Simulation summary

Formula & Symmetry & Functional & Result \\
\hline
Au6Zn5Sn & P2/m & r2SCAN & states at the Fermi level per eV per atom of its element (Au 5d) 0.064; states at the Fermi level per eV per atom of its element (Zn 3d) 0.006; states at the Fermi level per eV per atom of its element (Sn 5s) 0.10; states at the Fermi level per eV per atom of its element (Sn 5p) 0.38 \\
Ge1 Rh6 Ti1 & P4/mmm & r2SCAN & states at the Fermi level per eV per atom of its element (Ti 3d) 0.24; states at the Fermi level per eV per atom of its element (Rh 4d) 0.58; states at the Fermi level per eV per atom of its element (Ge 4s) 0.057; states at the Fermi level per eV per atom of its element (Ge 4p) 0.096 \\
Pd3 Sc2 Zn1 & P$\bar{3}$m1 & r2SCAN & states at the Fermi level per eV per atom of its element (Sc 3d) 0.56; states at the Fermi level per eV per atom of its element (Pd 4d) 0.16; states at the Fermi level per eV per atom of its element (Zn 3d) 0.005 \\
Rh2 S6 Ta9 & P$\bar{6}$2m & r2SCAN & states at the Fermi level per eV per atom of its element (Rh 4d) 0.48; states at the Fermi level per eV per atom of its element (Ta 5d) 0.52; states at the Fermi level per eV per atom of its element (S 3p) 0.053 \\
La2Ni7P4 & Pmn21 & r2SCAN & states at the Fermi level per eV per atom of its element (La 5d) 0.53; states at the Fermi level per eV per atom of its element (La 4f) 0.069; states at the Fermi level per eV per atom of its element (Ni 3d) 0.56; states at the Fermi level per eV per atom of its element (P 3p) 0.30 \\
SrCo2Al9 & P6/mmm & r2SCAN & states at the Fermi level per eV per atom of its element (Sr 4d) 0.13; states at the Fermi level per eV per atom of its element (Co 3d) 0.18; states at the Fermi level per eV per atom of its element (Al 3p) 0.094 \\
Cu1 Mn1 S2 & Cm & r2SCAN & states at the Fermi level per eV per atom of its element (Cu 3d) 0.31; states at the Fermi level per eV per atom of its element (Mn 3d) 0.27; states at the Fermi level per eV per atom of its element (S 3p) 0.31 \\
Bi2 In1 Mg9 & P4/mmm & r2SCAN & states at the Fermi level per eV per atom of its element (In 5s) 0.035; states at the Fermi level per eV per atom of its element (In 5p) 0.67; states at the Fermi level per eV per atom of its element (Bi 6s) 0.019; states at the Fermi level per eV per atom of its element (Bi 6p) 0.30 \\
Ta2Nb5W & I4/mmm & r2SCAN & states at the Fermi level per eV per atom of its element (Ta 5d) 1.07; states at the Fermi level per eV per atom of its element (Nb 4d) 1.03; states at the Fermi level per eV per atom of its element (W 5d) 0.79 \\
Ge1 Ru3 Ta2 & P4/mmm & r2SCAN & states at the Fermi level per eV per atom of its element (Ta 5d) 0.84; states at the Fermi level per eV per atom of its element (Ru 4d) 0.52; states at the Fermi level per eV per atom of its element (Ge 4s) 0.10; states at the Fermi level per eV per atom of its element (Ge 4p) 0.073 \\
Ag6 Ca3 Mg2 & Im$\bar{3}$m & r2SCAN & states at the Fermi level per eV per atom of its element (Ca 3d) 0.48; states at the Fermi level per eV per atom of its element (Ag 4d) 0.033 \\
As1 Ba1 P1 Pd2 & I4/mmm & r2SCAN & states at the Fermi level per eV per atom of its element (Ba 5d) 0.22; states at the Fermi level per eV per atom of its element (Pd 4d) 0.24; states at the Fermi level per eV per atom of its element (As 4s) 0.017; states at the Fermi level per eV per atom of its element (As 4p) 0.36; states at the Fermi level per eV per atom of its element (P 3p) 0.38 \\
Co1 Ge2 Sr1 & Cmcm & r2SCAN & states at the Fermi level per eV per atom of its element (Sr 4d) 0.31; states at the Fermi level per eV per atom of its element (Co 3d) 0.98; states at the Fermi level per eV per atom of its element (Ge 4s) 0.030; states at the Fermi level per eV per atom of its element (Ge 4p) 0.30 \\
CmPN$_{3}$ & P2$_{1}$ & r2SCAN & states at the Fermi level per eV per atom of its element (Cm 6d) 0.054; states at the Fermi level per eV per atom of its element (Cm 5f) 0.18; states at the Fermi level per eV per atom of its element (P 3p) 0.012; states at the Fermi level per eV per atom of its element (N 2p) 0.21 \\
Ba1 O6 & Pbca & r2SCAN & states at the Fermi level per eV per atom of its element (Ba 5d) 0.027; states at the Fermi level per eV per atom of its element (O 2p) 0.11 \\
Cu5 Ga1 & R32 & r2SCAN & states at the Fermi level per eV per atom of its element (Cu 3d) 0.092; states at the Fermi level per eV per atom of its element (Ga 4s) 0.080; states at the Fermi level per eV per atom of its element (Ga 4p) 0.42 \\
Na2PdPb & C2/m & r2SCAN & states at the Fermi level per eV per atom of its element (Pd 4d) 0.33; states at the Fermi level per eV per atom of its element (Pb 6s) 0.039; states at the Fermi level per eV per atom of its element (Pb 6p) 1.07 \\
Nb1 Zn15 & P$\bar{6}$m2 & r2SCAN & states at the Fermi level per eV per atom of its element (Nb 4d) 1.71; states at the Fermi level per eV per atom of its element (Zn 3d) 0.012 \\
Al3 Co7 & C2/m & r2SCAN & states at the Fermi level per eV per atom of its element (Co 3d) 0.58; states at the Fermi level per eV per atom of its element (Al 3p) 0.18 \\
Sc2Rh5Ga & Pbam & r2SCAN & states at the Fermi level per eV per atom of its element (Sc 3d) 0.30; states at the Fermi level per eV per atom of its element (Rh 4d) 0.76; states at the Fermi level per eV per atom of its element (Ga 4s) 0.042; states at the Fermi level per eV per atom of its element (Ga 4p) 0.33 \\
Ba4 In1 O2 & Ima2 & r2SCAN+rVV10 & states at the Fermi level per eV per atom of its element (Ba 5d) 0.17; states at the Fermi level per eV per atom of its element (In 5s) 0.011; states at the Fermi level per eV per atom of its element (In 5p) 0.83; states at the Fermi level per eV per atom of its element (O 2p) 0.022 \\
Au1 Bi8 Pt2 & C2/m & r2SCAN+rVV10 & states at the Fermi level per eV per atom of its element (Pt 5d) 0.21; states at the Fermi level per eV per atom of its element (Au 5d) 0.10; states at the Fermi level per eV per atom of its element (Bi 6s) 0.033; states at the Fermi level per eV per atom of its element (Bi 6p) 0.49 \\
scandium phosphide (ScP) & P6$_{3}$/mmc & r2SCAN & states at the Fermi level per eV per atom of its element (Sc 3d) 0.14; states at the Fermi level per eV per atom of its element (P 3p) 0.062 \\
Bi1 In1 O6 Ru1 & P$\bar{3}$1c & r2SCAN & states at the Fermi level per eV per atom of its element (Bi 6s) 0.092; states at the Fermi level per eV per atom of its element (Bi 6p) 0.010; states at the Fermi level per eV per atom of its element (In 5s) 0.007; states at the Fermi level per eV per atom of its element (In 5p) 0.009; states at the Fermi level per eV per atom of its element (Ru 4d) 0.41; states at the Fermi level per eV per atom of its element (O 2p) 0.17 \\
Ba4 Pd2 Zn1 & Cm & r2SCAN & states at the Fermi level per eV per atom of its element (Ba 5d) 0.70; states at the Fermi level per eV per atom of its element (Pd 4d) 0.071; states at the Fermi level per eV per atom of its element (Zn 3d) 0.003 \\
Au2 Co3 Ga8 & Cmmm & r2SCAN & states at the Fermi level per eV per atom of its element (Co 3d) 0.67; states at the Fermi level per eV per atom of its element (Au 5d) 0.074; states at the Fermi level per eV per atom of its element (Ga 4s) 0.050; states at the Fermi level per eV per atom of its element (Ga 4p) 0.20 \\
Au1 Cu1 Mg3 Y3 Zn1 & P$\bar{6}$ & r2SCAN & states at the Fermi level per eV per atom of its element (Y 4d) 1.48; states at the Fermi level per eV per atom of its element (Cu 3d) 0.073; states at the Fermi level per eV per atom of its element (Au 5d) 0.071; states at the Fermi level per eV per atom of its element (Zn 3d) 0.014 \\
Cu1 Pd3 Pt1 & P2$_{1}$/m & r2SCAN & states at the Fermi level per eV per atom of its element (Pd 4d) 1.04; states at the Fermi level per eV per atom of its element (Pt 5d) 1.42; states at the Fermi level per eV per atom of its element (Cu 3d) 0.36 \\
Ag4 Ga1 Mg3 & I4/mmm & r2SCAN & states at the Fermi level per eV per atom of its element (Ag 4d) 0.026; states at the Fermi level per eV per atom of its element (Ga 4s) 0.063; states at the Fermi level per eV per atom of its element (Ga 4p) 0.36 \\
Er6Ni2Sn & Immm & r2SCAN & states at the Fermi level per eV per atom of its element (Er 5d) 0.82; states at the Fermi level per eV per atom of its element (Ni 3d) 0.34; states at the Fermi level per eV per atom of its element (Sn 5s) 0.032; states at the Fermi level per eV per atom of its element (Sn 5p) 0.22 \\
Ba1 Cu1 Zn2 & R$\bar{3}$m & r2SCAN & states at the Fermi level per eV per atom of its element (Ba 5d) 1.22; states at the Fermi level per eV per atom of its element (Cu 3d) 0.096; states at the Fermi level per eV per atom of its element (Zn 3d) 0.009 \\
Ca1 Rh1 & Cmcm & r2SCAN & states at the Fermi level per eV per atom of its element (Ca 3d) 0.16; states at the Fermi level per eV per atom of its element (Rh 4d) 0.59 \\